Cd3Zn4S3Te4 (space group R3m), Bi substituting for S (site 2 of 3), 1 in 9 by r²SCAN+D3(BJ)-ATM (remark: doubtful: the moment doesn't fit the electron count, so bands are partly filled on this k-mesh) → calculated maximum gap around the Fermi energy 0.409 eV, calculated HOMO-LUMO gap 0.000 eV
rubidium gallium fluoride RbGaF3 (space group #2) by r2SCAN meta-GGA (remark: doubtful) → hole conductivity effective mass (directional harmonic mean) 5.203 mₑ
Ca2Ag (space group Pnma), (110) surface, 3.5 Å film by PET-OMAD-S (machine-learned potential) → surface energy 0.57 J m-2
Ta5CN4 (space group #187), point defect W_Ta (site 3 of 3), doped with 20% tungsten by HSE06 hybrid DFT → density of states N(E) averaged over approximately E_F ± 0.4 eV 0.190 states/eV per atom
lanthanum platinum arsenide LaPtAs (space group #194), point defect Va_La (q = 0), 24-atom host supercell, chemical potentials taken from the elemental phases by HSE06 hybrid DFT (remark: doubtful: it includes the strain energy of another functional's geometry) → formation energy E_f 5.35 eV
Ga3Al2As3Sb2 (space group #5), point defect Se_As (next to 4 Al), 1/9 substitution by GGA-PBEsol (remark: doubtful) → ΔE_sub 0.18 eV
La4Te2SeS (space group #10) by GGA-PBEsol → mean atomic volume 29.1 Å³ per atom
Pb2CdSSe2 (space group #107) by HSE06 hybrid DFT → mean atomic volume 26.6 Å³ per atom
ZrRu2Si2 (space group I4/mmm) by HISS → calculated band-gap energy 0.00 eV
CuAlTe2 (space group I-42d), Be substituting for Al, 1 in 8 by HSE06 hybrid DFT → calculated maximum gap around the Fermi energy 2.202 eV, calculated HOMO-LUMO gap 0.000 eV [expt.: undoped CuAlTe2 (I-42d): band gap = 2.06 eV]
Mg2Cd2Te3Se (space group #5) by MACE-MPA-0 (machine-learned potential) → bulk modulus K 35 GPa
CaSc2Zn9 intermetallic (space group #12) by r²SCAN+SOC → density of states N(E) averaged over approximately E_F ± 0.4 eV 0.526 states/eV per atom
PdNi3 intermetallic (space group #123), (110) surface, thickness t = 5.5 Å by BLYP+SOC → density of states N(E) averaged over approximately E_F ± 0.2 eV 1.618 states/eV per atom, highest spin moment of any atom 0.757 μB, maximum on-site orbital magnetic moment (absolute value) 0.095 μB
Ni9Ga3B2C (space group #164) by PET-OMat-S (machine-learned potential) (remark: doubtful: the cell and its end members may not have kept one structure) → alloy formation enthalpy from the Pm-3m parent compounds Ni3GaC and Ni3GaB 0.960 meV atom⁻¹
Pd7ZnSb2As2 (space group #139) by SevenNet-0 (machine-learned potential) (remark: without LO-TO splitting) → highest Γ-point phonon frequency 251 1/cm
lithium uranium oxide Li3UO4 (space group #139), (100) surface, thickness t = 8.9 Å by GGA-PBEsol → highest spin moment of any atom 0.894 μB
scandium niobium boride ScNb2B6 (space group #191), (10-10) surface, thickness t = 18.6 Å by r2SCAN meta-GGA → density of states N(E) averaged over approximately E_F ± 0.2 eV 0.206 states/eV per atom
La2Pt4GeSi3 (space group #115) by mBEEF → density of states N(E) averaged over approximately E_F ± 0.4 eV 0.485 states/eV per atom
MgSc2Co intermetallic (space group #123), point defect Zr_Sc, 1/16 substitution by r2SCAN meta-GGA → net spin magnetisation per cell 9.193 μB, highest spin moment of any atom 1.481 μB
rubidium oxide RbO8 (space group #12) by HSE06 hybrid DFT → density of states N(E) averaged over approximately E_F ± 0.2 eV 0.170 states/eV per atom
La3Ni2N3P2 (space group I4/mmm), (100) surface, 5.7 Å film by vdW-DF3-opt2 → work function φ 3.05 eV
LaCo2Ga5 intermetallic (space group #71), (100) surface, thickness t = 7.9 Å by HSE06 hybrid DFT → calculated band-gap energy 0.00 eV
rubidium palladium oxide Rb2PdO2 (space group #71), (010) surface, thickness t = 12.3 Å by HSE06 hybrid DFT → valence band maximum below the vacuum level 3.09 eV
Heusler NbCo2Al (space group #225), point defect Fe_Co, 1/16 substitution by optB88-vdW → density of states N(E) averaged over approximately E_F ± 0.4 eV 0.534 states/eV per atom, spin polarisation near the Fermi level 24.24 %, net spin magnetisation per cell 15.1 μB, highest spin moment of any atom 0.970 μB